| crystal | space group | method | remark | highest zone-center phonon frequency [cm-1] |
|---|---|---|---|---|
| PtNi₂Cu₅ | I4/mmm | MACE-MPA-0 (machine-learned potential) | without LO-TO splitting | 245 |
| HfTaNiSi₂ | C2/m | DFT (PBEsol) | without LO-TO splitting | 481 |
| Pd₃Ni₄ | R3m | PET-OMat-S (machine-learned potential) | without LO-TO splitting | 276 |
| SrCaGe | P-62m | PET-MAD-S 1.6 (machine-learned potential) | without LO-TO splitting | 211 |
| BaMgPtGe₂ | I-4m2 | DFT (PBEsol) | without LO-TO splitting | 277 |
| Hg4ZnSe2Te3 | R3m | Stillinger-Weber (force field) | without LO-TO splitting | 289 |
| Ir₂PdSi₂ | P4/mbm | SevenNet-0 (machine-learned potential) | without LO-TO splitting | 406 |
| MnPdTe₂ | R3m | rVV10 | without LO-TO splitting | 222 |
| TiIrCoAl | P4mm | MACE-MPA-0 (machine-learned potential) | without LO-TO splitting | 370 |
| ZrTiI₄ | Cm | MACE-MPA-0+D3(BJ) (machine-learned potential) | without LO-TO splitting | 218 |
| Nb₂TiVO₈ | Cmmm | CHGNet 0.3.0 (machine-learned potential) | without LO-TO splitting | 608 |
| chalcopyrite BeGeN₂ | - | PET-OMAD-S (machine-learned potential) | without LO-TO splitting | 760 |